{"formula": "YbPt3", "sg": "Pm-3m", "xc": "PET-OMat-S (machine-learned potential)", "E_form [eV/atom]": -1.08}
{"formula": "Ca2PdAu", "case": "(010)-oriented film, ≈9-Å-thick layer with the outermost Au substituted by Zn, indices in the ordered crystal's lattice basis", "xc": "LDA", "density of states within about 0.2 eV of the Fermi energy [states/eV per atom]": 0.518}
{"formula": "TaRhCoZn", "sg": "I-4m2, no. 119", "case": "(100) slab, t_film = 4.0 Å", "xc": "HSE06", "work function Φ [eV]": 4.75}
{"formula": "CdGeTeO6", "sg": "P312, no. 149", "case": "neutral tellurium self-interstitial (Te_{i}), 27-atom host supercell", "xc": "HSE06", "calculated widest gap in the density of states around E_F [eV]": 2.975, "calculated energy gap between occupied and unoccupied states [eV]": 2.975}
{"formula": "VO", "sg": "P4/nmm, no. 129", "case": "(001) slab, t_film = 4.5 Å", "xc": "HSE06", "calculated electronic band gap [eV]": 0.00}
{"formula": "Ta3As", "sg": "I-4, no. 82", "case": "(100) slab, t_film = 12.9 Å", "xc": "PBEsol", "density of states within about 0.2 eV of the Fermi energy [states/eV per atom]": 0.757}
{"formula": "Sr6Sb3O2", "sg": "I4/mmm, no. 139", "case": "(101) slab, t_film = 9.7 Å", "xc": "HISS", "work function Φ [eV]": 3.37}
{"formula": "CoCl3", "sg": "C2/m, no. 12", "case": "2D slab, 3L", "xc": "LDA", "effective mass of electrons [m_0]": 3.95}
{"formula": "Ni6CuGe", "sg": "P-6m2, no. 187", "xc": "rVV10", "density of states within about 0.4 eV of the Fermi energy [states/eV per atom]": 1.230, "spin polarization near the Fermi level [%]": -27.68, "max. atomic spin moment m_s [μ_B]": 0.287}
{"formula": "HfTiC2", "sg": "R3m", "case": "N substituting for C (site 8 of 8), 12.5% N", "xc": "PBEsol", "density of states within about 0.4 eV of the Fermi energy [states/eV per atom]": 0.184}
{"formula": "Co3Pt5", "sg": "P4/mmm", "case": "(110) surface, 3.8 Å film", "xc": "r2SCAN", "remark": "doubtful: it includes the strain energy of another functional's geometry", "γ_surf [J/m^2]": 2.20}
{"formula": "Mg2TaPt3", "sg": "P4/mmm", "case": "Cd substituting for Mg, 1 in 8", "xc": "WC", "density of states within about 0.4 eV of the Fermi energy [states/eV per atom]": 0.429}